At the r2SCAN+rVV10 level, polar orthorhombic (Pca21) Hf0.75Zr0.25O2 (no applied stress, one SQS realization with cell contents Hf24Zr8O64) shows an effective number of nearest neighbors of Hf of 6.8, a mean Hf bond length of 2.133 Å, an effective number of nearest neighbors of Zr of 6.8, a mean Zr bond length of 2.144 Å, an effective number of nearest neighbors of O of 3.4 and a mean O bond length of 2.134 Å.
According to HSE06 on r2SCAN geometries, an O atom (bonded to 1 In and 2 Ga; 2.78 Å from the defect) at an O vacancy holding one H (charge +1; as H on metal; the missing O was bonded to 1 Ga and 3 Zn; nearest metals Ga at 1.7 Å, Zn at 2.0 Å, Zn at 2.3 Å, Zn at 2.6 Å and Ga at 3.8 Å) in InGaZnO4 in a low-density amorphous state at 4.75 g/cm³ (remark: such values missed their lab check; a learned potential made the glass) has an electric quadrupole coupling constant C_Q of the O-17 nucleus of 4.49 MHz.
According to r²SCAN, a Ga atom (bonded to 4 O; 3.89 Å from the defect) at interstitial H (charge -1; as H on metal; nearest metals Ga at 1.6 Å, Ga at 1.7 Å, Ga at 2.9 Å, Ga at 3.1 Å and Ga at 3.2 Å) in amorphous multicomponent oxide with In, Ga and Zn cations in a mole ratio of 1:4:1 (remark: not checked against measurements; a learned potential made the glass; usually not the lowest form at this charge; without the cell's charged background, about 0.2 eV higher per unit of positive charge; with the core hole its sign may differ) has a ΔE_B(Ga 1s, initial state) with respect to the pristine-film Ga average of 0.23 eV and a Ga 1s BE shift (initial state only, same atom, defective minus pristine) of 0.03 eV.
According to rev-vdW-DF2, SiN on Ir(111) has a shortest adsorbate-to-substrate N–Ir bond distance of 2.00 Å, a shortest adsorbate-to-substrate Si–Ir bond distance of 2.47 Å and a N–Si bond distance in the adsorbate of 1.83 Å.
According to ωB97M-V//r2SCAN+rVV10, the reaction BuSH → SBu* + H* (by S-H scission, opening one of the surface's Si-O bonds; BuSH = butanethiol) on α-cristobalite SiO2(101) with 4.9 single silanols per nm² (1.63 nm² cell) (remark: r2SCAN+rVV10 missed its lab check on barriers) has an activation barrier from the adsorbed state of 1.98 eV and a saddle-point energy relative to the isolated reactants of 1.30 eV.
According to DD-RSH-CAM, Sn incorporated on the Al sublattice in rhombohedral AlLaO3 [R-3c, rhombohedral] (remark: a further charge may be stable; this method missed its lab check) has a most positive stable charge state of 1 e and a q_min (lowest stable charge state) of 0.00 e.
According to r2SCAN+rVV10, the surface of amorphous HfO2, initially clean, with HBr adsorbed at an areal density of 10.0 nm⁻² (surface area of 1.20 nm² per cell) (remark: a rebuilt layer, which a real surface needn't reach; one patch of a glass that a learned potential made) has an avg. Bader partial charge, added H on 1 O of 0.63 e and a mean H-O bond length for added H bonded to 1 O of 0.995 Å.
According to r2SCAN+rVV10, the reaction PH3(g) → PH2* + H* (dissociative adsorption) at two top atoms that surface each other across a trough (bare Si and bare Si) on otherwise H-covered Si(110) (1.25 nm² cell) (remark: this method missed its lab check on barriers; no saddle was found; the barrier from the intact adsorbed state is unknown) has a reaction barrier referenced to the starting point of the path of 0.00 eV.